Task: estimate the PBE+D3(BJ) result for NbWS3Te [P3m1] (-3% biaxial strain in the (0001) plane, other dimensions held) (remark: doubtful).
Answer: E_strain 20.86 meV atom⁻¹

Task: estimate the HSE06@PBE result for Ga7AlSb8 [Pmm2] (-1.6% biaxial strain in the (001) plane).
Answer: calculated band-gap energy 0.90 eV

Task: estimate the DFT (PBE) result for ilmenite-type lithium tantalate [R3̄].
Answer: min. optical phonon freq. at Γ (imag. as negative) 111.0 cm-1, average ε_∞ 4.124, isotropically averaged refractive index n(λ → ∞) 2.031 and refractive index difference n_e − n_o -0.364
When LiTaO3 (R3c) is measured, the electronic permittivity is 4.75 (single crystal, at 500 nm, along c, square of index near 500 nm, not long-wavelength limit), the refractive index is 2.176 (single crystal, n0) and the size of the birefringence is 0.002 (at 632.8 nm).

Q: What does PET-OMAD-S+D3(BJ) (machine-learned potential) give for indium metaphosphate (InP₃O₉) [Cc] ((001)-plane biaxial strain: -1.5%)?
A: The E_strain is 2.167 meV atom⁻¹ and the mean in-plane stress σ_∥ (positive = tensile) is -1.792 GPa.